Calculated properties

pristine α-Al₂O₃(11̄02), etch step *Al + *OH + HF(g) → *Al-F + H2O(g) (HF turning OH into H2O; once the site has reacted with 1 HF), cell area 1.22 nm² / HSE06-D3(BJ)//r²SCAN+rVV10 (remark: not checked against measurements; a lower path may exist) / E_act (adsorbed reactants → TS) 1.09 eV / energy of the transition state with respect to the infinitely separated reactants -0.31 eV / reverse activation barrier with respect to the adsorbed final state 0.22 eV
Pt (space group Fm-3m), Sc on Pt's site at the 1/2⟨110⟩ 60° dislocation, Burgers vector 1/2⟨110⟩, line along ⟨110⟩, glide plane (111), one defect per 8.3 Å of line / PBEsol / distance between Sc and its closest neighboring atom in the bulk 2.74 angstrom / net charge on the scandium atom from Löwdin population analysis, in the bulk 0.24 e
amorphous HfO2 on amorphous InGa3Zn2O8, Ga atom (bonded to 2 O at 1.83 to 1.85 Å and 2 N at 1.87 to 1.99 Å; bonded to the added N; 1.0 Å into the amorphous InGa3Zn2O8 from the interface) at an O vacancy with 2 N in place of 2 O beside it (charge 0; 0.2 Å into the amorphous InGa3Zn2O8 from the interface) in a stack / PBEsol ΔSCF on HSE06 geometries (remark: atoms' shifts narrowly missed their lab check; one small model of the interface; includes a wider rearrangement of the stack; atoms move off their sites) / Ga 2p CLS vs. mean BE inside defect-free a-InGa₃Zn₂O₈ -0.98 eV / initial-state component of the Ga 2p binding-energy shift, referenced to the average peak position inside the pristine a-InGa₃Zn₂O₈ -0.54 eV / ΔBE(Ga 2p), final-state component, w.r.t. avg. BE inside defect-free a-InGa₃Zn₂O₈ -0.44 eV
iridium (space group Fm3̄m), cleavage fracture on a (111) plane decorated with Au_Ir substitutional defects, Γ_Au = 3.91 nm⁻² (1 per 4 primitive 2D cells), cell charge q = 0, cleaved between atomic planes spaced by 2.22 Å / r2SCAN (remark: not checked against measurements) / energy per unit cross-sectional area to cleave into two relaxed surfaces 4.13 J m-2
clean (111) surface of rhodium, band of the antisymmetric Mo-O stretch of O bonded to Mo and Rh (one mode per cell) at the reacting site after the step MoO2Cl2 → MoO2Cl* + Cl*, 1.0 nm² surface cell / PBEsol (remark: such values missed their lab check in r2SCAN+rVV10; the product may have lower forms) / ω_harm 781 cm⁻¹
TiI₄ on Si-terminated C54 TiSi₂(111) with 5.9 preadsorbed I atoms per nm², supercell area of 1.36 nm² / RPBE//rev-vdW-DF2 (remark: the same calculation in rev-vdW-DF2 missed its lab check on clean surfaces; the layer has a lower arrangement that the search missed) / energy of adsorption (negative = exothermic) 0.58 eV
amorphous 1:2:1 indium-gallium-zinc oxide, Ga atom (bonded to 4 O; 3.81 Å from the defect) at an O vacancy with two H 2.2 and 4.7 Å away (charge +2; as one H on metal and a hydroxyl; the missing O was bonded to 2 In, 1 Ga and 1 Zn; the metals nearest to the vacant site are Zn at 2.0 Å, Ga at 2.1 Å, In at 2.5 Å, In at 2.9 Å and Ga at 3.2 Å) / HSE06 on r²SCAN geometries (remark: such values missed their lab check; a learned potential made the glass) / gallium-71 quadrupolar coupling C_Q 15.9 MHz
2H-molybdenum(IV) selenide, Pd-for-Mo substitution (Pd_Mo), under the most favourable growth conditions for the dopant, Δμ_Pd = -0.55 eV and Δμ_Mo = -1.84 eV relative to the elemental phases / r²SCAN+rVV10 with HSE06 band edges (remark: the defect may not keep this charge in a larger cell; not checked against measurements) / defect formation energy at the valence band maximum (q = -3) 6.41 eV
gas-phase reaction MoBr₄ + HCOOH → Mo(HCOO)Br₃ + HBr / PW6B95-D3(BJ)//ωB97X-D3(BJ) (remark: the same calculation in ωB97M-V missed its lab check on transition metals' reaction enthalpies) / 298 K reaction enthalpy 28.3 kJ mol⁻¹
amorphous In-Ga-Zn oxide (In:Ga:Zn = 2:1:3), Zn atom (bonded to 4 O; 3.83 Å from the defect) at an O vacancy (charge 0; the missing O was bonded to 1 In and 2 Zn; nearest metals Zn at 1.2 Å, In at 1.8 Å, Zn at 2.5 Å, Zn at 3.3 Å and Zn at 3.3 Å) / r2SCAN (remark: not checked against measurements; a learned potential made the glass; with the core hole its sign may differ) / Zn 1s binding energy shift in the initial-state approximation, relative to the Zn mean in the pristine film -0.28 eV / initial-state Zn 1s core-level binding energy shift relative to the same atom in the defect-free structure 0.13 eV
RC of the gas-phase abstraction step Cl + Al(N(CH₃)₂)3 → HCl + Al(CH₃NCH₂)(N(CH₃)₂)2, calculated as a doublet / ωB97X-D3(BJ) / C-H internuclear distance for the bond broken in going from reactants to products 1.10 angstrom / MBO of the C–H bond that breaks in the reaction 0.94 / Cl–H distance (bond formed in the reaction) 2.84 angstrom / Mayer bond index of the Cl-H bond that the reaction creates 0.00
aluminum monophosphide (space group F4̄3m), zinc on the aluminum sublattice at the Al-core 30° Shockley partial dislocation, Burgers vector 1/6⟨112⟩, line along ⟨110⟩, glide plane (111), core structure: glide set, with its core atoms paired along the line, one defect per 15.5 Å of line / dielectric-dependent r²SCAN hybrid on r²SCAN geometries (remark: the same calculation in r2SCAN missed its lab check in Si; includes the potential of a charged line, which depends on the cell) / dislocation binding energy (positive = attractive), EF at 55% of the gap above the VBM, charge +1 at the core and -1 in the bulk 1.19 eV
the product complex of the gas-phase abstraction Hf(CH3O)4 + OH → Hf(CH3O)3(HCHO) + H2O, doublet / r²SCAN-D4//ωB97X-D3(BJ) (remark: not checked against measurements) / 298 K enthalpy referenced to the isolated reactants -162.0 kJ mol⁻¹
hexagonal La2O3 (space group P-3m1), Zr on La's site next to interstitial H, charge 0, on the O site with 4 La at 2.37 to 2.45 Å, atom: O with 1 Zr at 2.20 Å and 5 La at 2.62 to 3.24 Å, 2.2 Å from the defect / r2SCAN / O Bader charge q (ground state) -1.42 e / shift in the QTAIM atomic charge of O from its value in the defect-free crystal 0.02 e
hafnium(IV) oxide (space group Pca2₁), Si–Y defect pair (Si_Hf–Y_Hf), charge 0, spin 1/2, about C1 symmetry, nucleus: O with 2 Hf at 1.99 to 2.05 Å and 1 O at 2.19 Å, with the most spin / r²SCAN on HSE06 geometries (remark: a lower, rearranged state exists; the electron may be partly the host's own; in a test radical the isotropic part was over 25% off the all-electron value) / Fermi contact hyperfine coupling a_iso of ¹⁷O -76.5 MHz / anisotropic ¹⁷O hyperfine coupling constant b (A∥ = a + 2b) -90.9 MHz
cleavage of hydrogen from surface-bound CHCHNH, with CHCHN and H both staying adsorbed, on NiAl(100) terminated by aluminum / r²SCAN+rVV10//rev-vdW-DF2 (remark: not checked against measurements) / energy of reaction with all species adsorbed separately -0.18 eV
amorphous Ga-Zn oxide (Ga:Zn = 1:5), O atom (neighbours Zn at 1.84 Å (which has 4 O), Zn at 1.92 Å (4 O), Zn at 1.92 Å (4 O)), defect-free, quenched sample 4, 1 eV broadening, energy scale calibrated to ZnO's measured peak / LAK with a full core hole on r²SCAN geometries (remark: not checked against measurements; a learned potential made the glass) / peak absorption cross section at the oxygen K edge (1st peak out of 4) 0.75 Mb / cross section at the 2nd of 4 maxima in the O K-edge NEXAFS 0.88 Mb / maximum cross-section of the 3rd of 4 peaks in the O K-edge absorption spectrum 0.49 Mb / photoabsorption cross-section σ at O K-edge peak 4 of 4 0.42 Mb
the reaction Cu(cyclo[CCHCHCHCH])(P(CH3)3)* → Cu(P(CH3)3)* + cyclo[CCHCHCHCH]* on Al/Cu-terminated η2-CuAl(001) (axes b < c < a) / harmonic transition-state theory on r²SCAN+rVV10//rev-vdW-DF2 (remark: the same calculation in rev-vdW-DF2 missed its lab check on barriers) / log10 k_fwd (s⁻¹) at 200 °C 5.5 / log10 k_fwd (s⁻¹) at 300 °C 6.8 / log10 k_fwd (s⁻¹) at 400 °C 7.8 / log10 kb (s⁻¹ per site, unit coverages) at 300 °C 6.0
H-covered Ge(100)-p(2×1) with all dimers doubly occupied (one H per dimer Ge), surface Ge atom (bonded to H and 2 Ge, and to In of the adsorbate; 0.2 Å above the adsorbate-free surface's top heavy atom) beside reacted InMe3 (split into C2H6In (on Ge) and CH3 (on Ge)), θ = 0.78 nm⁻² / r²SCAN on r²SCAN+rVV10 geometries (remark: other products may be lower) / ground-state q_Bader(Ge) 0.11 e / Bader charge of Ge with the core hole (hole charge included) -0.10 e
reaction Al(CH3CH(CH2)CH3)3Cl* + Cu* → Al(CH3CH(CH2)CH3)2Cl* + Cu(CH3CH(CH2)CH3)* on Al/Cu-terminated θ-CuAl2(101) / r²SCAN+rVV10//rev-vdW-DF2 (remark: this method puts whole depositions too far uphill; a bond is so stretched that an adsorbate may be little more than its pieces) / energy of reaction with all species adsorbed separately -0.84 eV
N-on-O substitutional defect near the amorphous HfO₂/amorphous InGaZn₄O₇ heterointerface, 2.8 Å into the amorphous HfO2 from interface 2, at a site bonded to 3 Hf + 1 Zn, Fermi level at the VBM of amorphous InGaZn4O7, against N2 molecules and O2 molecules / HSE06 (remark: one site in one model; includes a wider rearrangement of the stack; not checked against measurements) / E_form(q = +3) -0.84 eV / E_form(q = +2) 0.69 eV
Rh at the Mo Σ3 (111) symmetric tilt GB with [11̄0] tilt axis (bcc), solute concentration at the boundary of 1 atom/0.69 nm² / r2SCAN (remark: this method missed its lab check) / E_seg,min (from a bulk Mo substitutional site, negative if bound) -1.39 eV
breaking of the Zn-Te bond in a cluster model of ZnTe, Zn(OH)(H₂O)₂-TeH, on reaction with HF in the aqueous phase, with 3 extra explicit water molecules and 1 M etchant, route where the new group first attaches to the metal / LC-ωPBE-D3(BJ)/SMD//B3LYP-D4 (remark: this method missed its lab check; the change with temperature is unreliable; a structure keeps a stray imaginary mode; the metal has fewer neighbors than in many solids, so may react far more easily than its film; the metal may hold too few waters; ωB97M-V's barriers on metals are below measured ones) / log10(k_Eyring/s⁻¹) per bond at 80 °C with 1 mol/L etchant 5.2
Si dangling-bond center (•Si≡N3) with its Si replaced by As near the interface between SiO₂ and the underlying Si₃N₄, in the amorphous Si₃N₄, 6.8 Å away from interface 1 / HSE06 (remark: one site in one model; this method missed its lab check) / 0/-2 CTL referenced to the VBM of amorphous Si₃N₄ 3.14 eV
GeSe glass, reaction Ge-Ge + H2S → Ge-SH + H-Ge of one molecule with one Ge-Ge bond, at one 2.6 Å bond picked as typical, with the attacked Ge bonded to 3 Se and 1 Ge, and the leaving Ge to 2 Se and 1 Ge at angles of 94° and 103° to the bond, with the molecule beside it, before it reacts / r²SCAN+rVV10 (remark: a learned potential made the glass; other bonds change too) / Ge(attacked)–Ge(leaving) distance 2.60 angstrom / internuclear distance r between the attacked germanium and the sulfur of the attacking molecule 3.22 angstrom / distance between the S of the molecule and the transferred H 1.40 angstrom / distance of the transferred hydrogen atom from the leaving germanium atom 3.34 angstrom
wolfram (space group Im3̄m), periodically ordered alloy containing 1 Cr_W per 16 W lattice sites, uncharged W₁₅Cr ordered cell, symmetry Pm-3m, pulled along [100] under uniaxial stress / r2SCAN (remark: run without spin, though a magnetic state lies lower at the highest stress) / interatomic distance for the most elongated W–W neighbor pair under 0% tensile strain 3.177 angstrom / interatomic distance for the most elongated W–W neighbor pair under 1% tensile strain 3.209 angstrom / interatomic distance for the most elongated W–W neighbor pair under 2.5% tensile strain 3.257 angstrom / interatomic distance for the most elongated W–W neighbor pair under 5% tensile strain 3.339 angstrom / interatomic distance for the most elongated W–W neighbor pair under 7.5% tensile strain 3.419 angstrom / interatomic distance for the most elongated W–W neighbor pair under 10% tensile strain 3.503 angstrom
SiGe (F-43m) with Be on 3.12% of the Si sites (7.3×10²⁰ cm⁻³), ordered alloy, periodic array of neutral dopants, at the undoped r2SCAN lattice, no spin-orbit coupling / TASK on r²SCAN geometries (remark: the same calculation in HSE06 missed its lab check) / calculated ΔEg on doping (host-like band edges) -0.094 eV
4H-carborundum (space group P6₃mc), Mg–O defect pair (Mg_Si–Oᵢ), 4H polytype, charge -1, spin 1/2, on the quasi-cubic site of Si, about Cs symmetry, nucleus: Si with 4 C at 1.85 to 1.89 Å, 4.46 Å from the atom with the most spin, mean of 2 alike / HSE06 (remark: the isotropic part lacks core polarization) / smallest-magnitude principal value of the ²⁹Si hyperfine tensor -9.46 MHz / intermediate-magnitude principal value of the ²⁹Si hyperfine tensor -9.59 MHz / ²⁹Si A-tensor eigenvalue of greatest magnitude -13.9 MHz
hydroxylated α-cristobalite SiO₂(101) (single silanols, 4.9 OH/nm²), reaction O-W(NtBu)2(NMe2)* + NH3 → O-W(NtBu)2(NH2)* + HNMe2 (co-reactant's ligand exchange; following O-H* + W(NtBu)2(NMe2)2 → O-W(NtBu)2(NMe2)* + HNMe2; the grafted W is bonded to one O of the surface), cell area 1.63 nm² / r²SCAN+rVV10 / calculated initial band gap Eg of the thin slab with its surface states 4.19 eV / calculated E_gap (thin slab, incl. surface states, after reaction, any gas product removed) 4.25 eV
Ru(cod)(CO)3 adsorbed on Ru(0001) precovered with 10.1 H per nm², 1.59 nm² cell, cod: 1,5-cyclooctadiene / r²SCAN+rVV10//rev-vdW-DF2 (remark: the same calculation in rev-vdW-DF2 missed its lab check on clean surfaces; a bond is so stretched that an adsorbate may be little more than its pieces; a ligand is bound by another atom than usual; the search may have missed a lower arrangement of the layer) / energy of adsorption (negative = exothermic) -4.06 eV / adsorption energy difference from the bare surface (positive if weaker) 0.72 eV
metallic silver (space group Fm3̄m), shear plane (110), shear direction [001], remaining stresses zero / r2SCAN / shear-induced dilatation at 1.4% shear strain 0.0 % / shear-induced dilatation at 3.5% shear strain 0.1 % / shear-induced dilatation at 7% shear strain 0.5 % / shear-induced dilatation at 10.5% shear strain 1.0 % / shear-induced dilatation at 14% shear strain 1.7 %
amorphous 2:3:1 indium-gallium-zinc oxide, O atom (neighbours In at 2.08 Å (which has 6 O), In at 2.16 Å (6 O), In at 2.18 Å (6 O)), defect-free, melt-quenched sample 1, broadened by 1 eV, energy scale aligned to the experimental peak of ZnO / r²SCAN with half a core hole (remark: such values missed their lab check; a learned potential made the glass) / E_onset (O K-edge, σ = 0.25 Mb) 531.01 eV / E_centroid (O K-edge XAS, 528–548 eV) 537.99 eV / O K-edge XANES peak energy (peak 1 of 2) 533.5 eV / O K-edge absorption peak energy (2nd of 2 peaks) 536.8 eV